Calculated properties

crystal, system, theory, total spin population on the In atoms [electrons], total spin population on the Mg atoms [electrons], total spin population on the N atoms [electrons], total spin population on the O atoms [electrons]
bixbyite In₂O₃, "nearest-neighbor N_{O}–Mg_{In} pair, spin-1 defect with charge +2, at the indium site surrounded by 6 oxygen atoms at an average of 2.19 Å, symmetry close to C1", DD-PBE0 on HSE06 geometries, 0.05, 0.01, 1.24, 0.71